- non-crystalline In-Ga oxide of metal composition In:Ga = 1:5, O atom (of a hydroxyl; neighbours Ga at 1.84 Å (which has 4 O), In at 2.10 Å (6 O); H at 0.987 Å; 0.99 Å from the defect) at interstitial H (charge -1; as a hydroxyl; nearest metals Ga at 2.2 Å, In at 2.6 Å, Ga at 2.8 Å, Ga at 2.8 Å and Ga at 3.1 Å): r²SCAN ΔSCF (remark: a learned potential made the glass; metals trap two of the electrons, and in HSE06 such forms are almost never as stable as charge +1; includes a lasting rearrangement of the glass; without the cell's charged background, about 0.2 eV higher per unit of positive charge) ΔEB(O 1s) with respect to the pristine-film O average 0.53 eV
- Ge, F_i-Sn_Ge associate, at the measured lattice, charge +1, C1 but nearly Cs symmetry, local vibrational mode: the highest of 2, an asymmetric Ge-F-Sn stretch: RPBE harmonic vibrational frequency (64-site supercell, single k-point) 467 cm^-1
- cleavage of the Si–O bond by aqueous HF2⁻ in the SiF3-OSiH3 cluster model of SiO2, 6 additional explicit H₂O, etchant at 1 mol L⁻¹, associative reaction path: ωB97M-V/SMD//B3LYP-D4 (remark: this method missed its lab check) ΔE(IM3, adduct) relative to separated reactants -106.0 kJ mol⁻¹, electronic energy of the fourth transition state (Si–O bond breaking) with respect to the isolated reactants -80.4 kJ mol⁻¹, Eel(product complex) − Eel(separated reactants) -80.7 kJ mol⁻¹
- N2O* → NO* + N* on Ru(0001) with 3.1 nm⁻² of preadsorbed N,N'-dimethylacetamidinate, 1.59 nm² cell, Me-amd: N,N'-dimethylacetamidinate: harmonic transition-state theory on RPBE//rev-vdW-DF2 log10 of the unblocked reaction probability per gas-surface encounter at 300 °C (no blocking by the layer) -7.5
- bare θ-TaN(0001), ending in Ta, ordered monolayer of the amine C6H7N (R-NH2 → RNH2*, R = phenyl): BEEF-vdW on rev-vdW-DF2 geometries (remark: this kind of calculation missed its lab check; at one density or more, a ring has leant over, and binds through its carbons) coverage Γ of lowest E per molecule (tested at 3.36, 3.84 and 4.48) 3.36 molecules/nm²
- La on Si's site near the interface of Si4O5N2 on Si(001), 1.5 Å into the amorphous Si4O5N2 from interface 2, at a site bonded to 1 N + 3 O: TASK (remark: one site in one model; the same calculation in HSE06 missed its lab check) Hubbard U of the defect level, U_eff, with q = 0 as the middle charge state 0.78 eV
- clean β-Si3N4(0001) slab, band of the umbrella of CH3 bonded to two Si (mixed with the rock of CH3 bonded to two Si; one mode per cell) at the reacting site after the step SiMe3(NMe2) → SiMe3* + NMe2*, 1.5 nm² supercell: r²SCAN+rVV10 (remark: the product may have lower forms) proportion of the band due to the named motion 56 %
- diamond cubic Si [Fd-3m], B on Si's site next to Pt on Si's site, in its lowest form at each charge: DD-r²SCAN (0/−) defect level above the top of the valence band 0.73 eV, pressure coefficient of the (0/-1) transition level relative to the valence band maximum -8 meV/GPa, rate of change with pressure of EC − ET for the (0/-1) level -9 meV/GPa
- MoOCl4(a) → MoCl4(a) + O(a) on the Mo(110) surface with a preadsorbed aluminum density of 14.3 atoms/nm², 1.12 nm² surface supercell: rev-vdW-DF2 (remark: this method missed its lab check on clean surfaces' barriers; it may split as it lands; the saddle has no imaginary mode on a rigid slab) activation energy from the adsorbed reactant 0.38 eV
- additional B atom in a-WSi2, averaged over cells, excluding ZPE: RPBE on rescaled r²SCAN geometries (remark: not checked against measurements; for H in metallic glasses such barriers are mostly above the measured ones; a learned potential made the glass) activation energy of permeation per atom, relative to α-rhombohedral B 1.70 eV
- Pd segregated to the coincidence interface between Mo(110) and TiN(001), most stable interstitial site, 0.84 nm² per solute atom, 12:10 coincidence of surface unit cells, 26.2° in-plane rotation, strain in TiN of -1.9% and -4.1%: r²SCAN (remark: not checked against measurements; an idealized interface, with no sites tried inside the TiN) dopant or impurity segregation energy, bulk Mo substitutional site as zero (negative if trapped) -0.82 eV
- a free-standing (101) film of 5 cation layers cut from tetragonal (P42/nmc) Hf0.5Zr0.5O2, indexed on a 3.6 × 3.6 × 5.2 Å cell, Hf and Zr in alternate planes, with 1 × (3 O replaced by 2 N) on each face per 45 Å² cell: PBEsol on r²SCAN+rVV10 geometries (remark: not checked against measurements; the bare film is only metastable; it may have no barrier to the lower form; only metastable) energy of the substituted film plus released H2O minus that of the bare film plus consumed NH3, per 3 O replaced by 2 N 4.487 eV
- alpha-quartz SiO2 [P3221, no. 154], H_i-N_O associate, overall spin moment 1 μB when the defect charge is +1, 0 μB when it is 0: DD-r²SCAN + one-dimensional multiphonon theory with HSE06 coupling (remark: such values missed their lab check badly, and real capture can be far faster) σp(T = 300 K) for direct multiphonon capture of a hole at a defect of charge 0 2.6e-19 cm²
- oxygen vacancy near the HfO2/Si(001) interface, a-HfO2 region, 6.5 Å from interface 1 (top face of Si(001) facing HfO2): TASK (remark: one site in one model; one charge is only metastable; the same calculation in HSE06 missed its lab check) thermodynamic transition level ε(+1/0) relative to the Si valence band maximum 1.26 eV
- solid C4H14B2Cl6N2Si2 (SMILES C[Si](C)(Cl)[NH+]1[B-](Cl)(Cl)[NH+]([Si](C)(C)Cl)[B-]1(Cl)Cl), molecular crystal, space group Pbca, 4 formula units per primitive cell: rev-vdW-DF2 average B–Cl bond length 1.835 angstrom, average Si–Cl bond length 2.099 angstrom, average B–N bond length 1.598 angstrom, average Si–C bond length 1.854 angstrom, average Si–N bond length 1.822 angstrom, closest intermolecular Cl···H contact 2.43 angstrom
- gaseous La(vinyl)3, name: trivinyllanthanum: ωB97X-D3(BJ) net Hirshfeld charge on the La atom 0.78 e, Hirshfeld charge on each vinyl ligand -0.26 e
- cubic Y2O3, Bi_Y defect, on Y bonded to 6 O at 2.28 Å on average, magnetization 1 μB per cell at charge -1 and 0 μB per cell at charge -2, not the lowest-energy form at charge -2: HSE06 (remark: one charge is never the lowest (negative U)) (−/2−) defect level above the top of the valence band 4.60 eV, (−/2−) defect level below the bottom of the conduction band 1.05 eV
- ZnO (zinc oxide), Si_Zn-Li_Zn associate, charge +1, Cs symmetry, local vibrational mode: the highest of 8 found about its light atoms, mainly a stretch of O-Si: HSE06 at r²SCAN's lattice (remark: its lab check passed, but had no case like this; further local modes may be missing) harmonic vibrational frequency 886 cm^-1
- SiHCl3 adsorbed on the Si-terminated (112) surface of tetragonal WSi2 precovered with Si at 14.5 nm⁻², 1.24 nm² surface supercell: optB88-vdW//rev-vdW-DF2 (remark: the same calculation in rev-vdW-DF2 missed its lab check on clean surfaces; an adsorbed state may be short-lived; the search may have missed a lower arrangement of the layer) chemisorption or physisorption energy (negative if bound) -0.52 eV, adsorption energy relative to that on the clean surface (positive = destabilized) -0.01 eV
- monoclinic HfO2 [P21/c, no. 14], Li_i-In_Hf associate, charge -1, spin 1/2, about C1 symmetry, nucleus: Li with 4 O at 1.88 to 1.96 Å, 1 In at 2.42 Å and 1 Hf at 2.53 Å, part of the defect, 2.53 Å from the atom with the most spin: HSE06 (remark: this charge is never the stable one) a_iso(⁷Li) -0.89 MHz, lithium-7 axial hyperfine parameter (A∥ − a_iso)/2 0.79 MHz, CQ(⁷Li) -0.50 MHz, EFG asymmetry parameter η 0.31, net unpaired spin inside the atomic Voronoi polyhedron 0.013 electrons, p contribution to the site's PAW-sphere spin magnetisation 0.001 electrons
- aqueous [Au(C2HO4)(H2O)], linear, singlet, ligand bound by 1 carboxyl O, protonated at carboxyl O; ligand, in any protonation state: oxalate: B3LYP-D4/C-PCM with no outer waters internuclear distance between the most positively charged H and the O bonded to it 0.975 angstrom, zero point energy EZP 165.0 kJ mol⁻¹, CN_Au 2
- CuCl(110), ligand transfer Cl* + Ga(CH3)3 → CH3* + GaCl(CH3)2, which hands CH3 to a top Cu atom (originally bonded to 3 Cl), surface unit cell of 1.60 nm²: rev-vdW-DF2//r²SCAN+rVV10 (remark: not checked against measurements; the whole slab distorted, so it may not be the real surface) adsorption energy E_ads prior to reaction, with negative values for exothermic adsorption -0.46 eV, ΔE_rxn (separated reactants → separated products, lowest-energy surface configuration found) 0.09 eV
- bare TiN(100), reaction ZrCp(NMe2)3 → Zr(C5H5)(NMe2)2* + NMe2* (dissociative adsorption), 1.16 nm² cell: r²SCAN+rVV10 (remark: a structure isn't fully relaxed; crowded by its periodic images; its electronic state is in doubt) transition-state Bader charge of the reacting Ti atom 1.89 e, transition-state Bader charge of the reacting Zr atom 1.95 e, transition-state Bader charge of the reacting N atom -1.19 e
- the aqueous cleavage of the Sn-O bond of Sn(CH3)(OH)2-OSn(OH)2CH3 (a cluster model of a tin-oxo resist) by water, 3 further explicit waters, in pure water, hydrolysis: B3LYP-D4/C-PCM (remark: this method missed its lab check; the metal has fewer neighbors than in many solids, so may react far more easily than its film; the metal may hold too few waters; ωB97M-V's barriers on metals are below measured ones; forms with a further bridge, which can be much lower, were left out) Gibbs free energy increase at 25 °C between the two points that define the ωB97M-V barrier 29.8 kJ mol⁻¹
- amorphous ZrO2 on an amorphous Al2O3 substrate, O atom (bonded to 3 Zr at 2.07 to 2.19 Å; 1.6 Å from the defect's centre; 2.6 Å into the amorphous ZrO2 from the interface) at an O vacancy (charge +2; 4.1 Å into the amorphous ZrO2 from the interface) in a stack: PBEsol ΔSCF on HSE06 geometries (remark: atoms' shifts narrowly missed their lab check; one small model of the interface; includes a wider rearrangement of the stack) ΔEB(O 1s) referenced to the average line position inside the a-ZrO2 layer without the defect 0.57 eV, initial-state component of the O 1s binding-energy shift, referenced to the average peak position inside the pristine a-ZrO2 0.53 eV, final-state contribution to the O 1s core-level shift relative to the mean line inside defect-free amorphous ZrO2 0.04 eV
- TaN(001)/amorphous HfO2/TaN(001) with an excess of 4.8 O atoms nm⁻², N atom (bonded to 5 Ta at 2.08 to 2.22 Å; 2.1 Å from the defect's centre; 1.5 Å into the electrode from the electrode's outer plane) at interstitial H (3.2 Å into the electrode from the electrode's outer plane) in a stack: r²SCAN ΔSCF (remark: atoms' shifts narrowly missed their lab check; one small model of the interface; the stack has a lower, rebuilt form) N 1s BE (vs. EF, calibrated to one measured line) 397.14 eV, N 1s CLS vs. the average BE in the defect-free electrode interior -0.88 eV
- AlCp adsorbed on Al/Ru-terminated RuAl(110): detailed balance with unit sticking on optB88-vdW//rev-vdW-DF2 (remark: the same calculation in rev-vdW-DF2 missed its lab check on binding energies; an adsorbate's ring lies on the surface, and has nearly left its metal) desorption rate constant at 200 °C, log10(k/s⁻¹) -11.8, desorption rate constant at 300 °C, log10(k/s⁻¹) -6.7, desorption rate constant at 400 °C, log10(k/s⁻¹) -3.1
- reduced-density amorphous InGaZnO4 (ρ = 5.24 g cm⁻³), Ga atom (bonded to 5 O; 3.85 Å from the defect) at an O vacancy with one H 2.6 Å away (charge -1; as H on metal; the missing O was bonded to 2 In and 2 Zn; the metals nearest to the vacant site are In at 1.6 Å, In at 2.0 Å, Zn at 2.2 Å, Zn at 2.3 Å and Ga at 3.4 Å): r²SCAN (remark: not checked against measurements; a learned potential made the glass; metals trap two of the electrons, and in HSE06 such forms are almost never as stable as charge +1; without the cell's charged background, about 0.2 eV higher per unit of positive charge; with the core hole its sign may differ) initial-state ΔBE(Ga 1s) vs. the Ga mean in the defect-free film -0.22 eV, initial-state Ga 1s core-level binding energy shift relative to the same atom in the defect-free structure -0.11 eV
- vitreous ZrO2, reaction Zr-O + H2S → Zr-SH + H-O of one molecule with one Zr-O bond, product state at one 2.01 Å bond chosen for a low-energy transition state, attacked Zr bonded to 6 O, leaving O bonded to 3 Zr at 99° and 151° to that bond: r²SCAN+rVV10 (remark: a learned potential made the glass; other bonds change too; the attacked bond doesn't fully break) d(Zr–O) between the attacked and leaving atoms 2.20 angstrom, Zr(attacked)–S(molecule) distance 2.98 angstrom, internuclear distance r from the transferred H to the S of the attacking molecule 2.31 angstrom, interatomic distance between the departing O and the migrating H 0.98 angstrom
- Si(110)/SiO2 system, Si dangling bond (backed by three Si, a centre of the Pb family) near the interface, 0.9 Å into the Si from interface 1, total charge 0, reaction: Si• + NH3 → Si-NH2 + H: LC-ωPBE (remark: one path at one site in one model; the bonds that change differ from those named; the released atom ends up bonded, not free; not checked against measurements) apparent reaction barrier measured from the isolated neutral dangling bond and gaseous NH3 1.13 eV
- non-crystalline In-Zn oxide of metal composition In:Zn = 1:2, H atom (of a hydroxyl; nearest O at 0.968 and 2.46 Å; its O has In at 2.10 Å (which has 6 O), Zn at 2.11 Å (4 O), Zn at 2.43 Å (5 O)) at interstitial H (charge +1; as a hydroxyl; nearest metals Zn at 2.5 Å, In at 2.6 Å, Zn at 2.6 Å, Zn at 2.6 Å and In at 3.0 Å): HSE06 on r²SCAN geometries (remark: such values missed their lab check, which had only other elements; a learned potential made the glass; includes a lasting rearrangement of the glass) ²H quadrupole coupling C_Q (eQV_zz/h) 0.300 MHz, EFG asymmetry parameter η 0.04
- free sheet of graphene, one impact of a neutral 50 eV Ar atom, incident along the normal, on a line that passes 0.76 Å from C at the top and 0.86 Å from C at the top, slab at 0 K, at the moment of the greatest force on the projectile: r²SCAN+rVV10 on r²SCAN geometries (remark: not checked against measurements; one trajectory, not a mean) potential energy U, with U = 0 for the slab at rest and the projectile infinitely far away 22.20 eV